First-principles data

DFT-r2SCAN predicts that CsAu₂F₇ (space group Cc) has a volume of 19.0 Å³/atom.
DFT-HSE06 gives BaO (space group P6₃/mmc) a calculated minimum vertical gap between the valence and conduction bands of 3.51 eV, a ρ of 5.16 g cm⁻³ and an energy above the convex hull of competing phases of 14 meV/atom. Experimentally, BaO (NaCl type, Fm-3m) has a smallest direct gap of 3.98 eV (single crystal, 2 K, direct gap at X point). Experimentally, BaO (rock salt, Fm-3m) has a density of 5.992 g/cm³ (298 K, X-ray density).